{"formula": "O interstitial near the amorphous Al2O3/amorphous InGa3Zn2O8 interface", "case": "1.6 Å from interface 2 in a-InGa3Zn2O8, bonded to 1 O for q = +2 and to 2 Ga + 1 Zn for q = -2", "xc": "hybrid DFT (HSE06)", "remark": "one site in one model; shallow levels aren't counted; includes a wider rearrangement of the stack", "q(EF = E_VBM), a-InGa3Zn2O8 [e]": 2, "equilibrium defect charge in the n-type limit, EF = EC of amorphous InGa3Zn2O8 [e]": -2}
{"formula": "an O vacancy near the interface of amorphous HfO2 on amorphous InGa3Zn2O8", "case": "4.0 Å into the amorphous InGa3Zn2O8 from interface 2, at a site bonded to 1 Ga + 3 In", "xc": "hybrid DFT (HSE06)", "remark": "one site in one model; shallow levels aren't counted; includes a wider rearrangement of the stack; a lower structure may be missing", "q(EF = E_VBM), a-InGa3Zn2O8 [e]": 2, "equilibrium defect charge in the n-type limit, EF = EC of amorphous InGa3Zn2O8 [e]": 0.00}